Simulation summary

Crystal & Theory & Remark & Result \\
\hline
hexagonal YSi$_{2}$(10-10)/ZnAl$_{2}$Se$_{4}$(001) & r2SCAN+rVV10 & this method failed a lab check: work of separation & work of separation 0.80 J/m² \\
RbTmS$_{2}$(10-11)/Si(100) & r2SCAN+rVV10 & - & work of separation 0.94 J/m²; shortest distance across 2.21 Å; interface dipole -2.41 eV \\
Ti$_{8}$C$_{5}$(0001)/MgMoN$_{2}$(0001) & r2SCAN+rVV10 & this method failed a lab check: work of separation & work of separation 2.27 J/m² \\
TiAl(101) on LaAlO3(11−20) (rhombohedral perovskite structure) & r2SCAN+rVV10 & this method failed a lab check: a work of adhesion's change between two substrates & work of separation 1.83 J/m²; work of adhesion (at most twice the metal's surface energy) 1.83 J/m²; contact angle 96 degrees \\
Ti$_{2}$AlN(0001)/BaMg$_{2}$As$_{2}$(0001) & r2SCAN+rVV10 & this method failed a lab check: work of separation & work of separation 2.05 J/m² \\
NdS$_{2}$(100)/MgGeAs$_{2}$(001) & r2SCAN+rVV10 & - & work of separation 0.83 J/m²; shortest distance across 2.51 Å; interface dipole -0.14 eV \\
Pb(001) on LaOCl(001) (matlockite structure) & r2SCAN+rVV10 & this method failed a lab check: a work of adhesion's change between two substrates & work of separation 0.24 J/m²; work of adhesion (at most twice the metal's surface energy) 0.24 J/m²; contact angle 119 degrees \\
NbRu(101)/IrO$_{2}$(100) & r2SCAN+rVV10 & - & work of separation 4.74 J/m²; shortest distance across 2.06 Å; contact potential -1.71 eV \\
Cu$_{3}$Au(100)/ZnAs(100) & r2SCAN+rVV10 & this method failed a lab check: work of separation & work of separation 1.91 J/m² \\
SnSe(100) [Pnma]/trigonal SiO$_{2}$(10-10) & r2SCAN+rVV10 & - & work of separation 0.77 J/m²; shortest distance across 2.05 Å; interface dipole -0.96 eV \\
Mo$_{5}$Si$_{3}$(101)/K(110) & r2SCAN+rVV10 & - & work of separation 1.10 J/m²; shortest distance across 3.17 Å; contact potential 2.06 eV \\
Tl(0001)/BaS(100) & r2SCAN+rVV10 & this method failed a lab check: work of separation & work of separation 0.49 J/m² \\